The initial uptake of MoO2Cl2 after the inhibitor pyridine (100 Pa; a full layer wherever it stays) on bare (100) face of TiN vs. amorphous HfO2 with 6.7 OH per nm² (precursor at 10 Pa) was studied in transition-state theory on optB88-vdW//r²SCAN+rVV10 (no better than guessing on published processes) (remark: r2SCAN+rVV10 missed its lab check on sticking probabilities; first steps on ideal surfaces, not a film's selectivity; one patch of a glass that a learned potential made; the limits are for a further step that takes 1 s or no time; this approach missed its lab check on selectivity; uptake on TiN(100) is rough), where its lower limit of log10 of the uptake rate on TiN(100) over that on HfO2 (250 °C) equals -4.6, its lower limit of log10 of the uptake rate on TiN(100) over that on HfO2 (400 °C) equals -7.6, its lower limit of log10 of the uptake rate on TiN(100) over that on HfO2 (550 °C) equals -9.4, its upper limit of log10 of the uptake rate on TiN(100) over that on HfO2 (250 °C) equals -2.5, its upper limit of log10 of the uptake rate on TiN(100) over that on HfO2 (400 °C) equals -3.0 and its upper limit of log10 of the uptake rate on TiN(100) over that on HfO2 (550 °C) equals -3.1.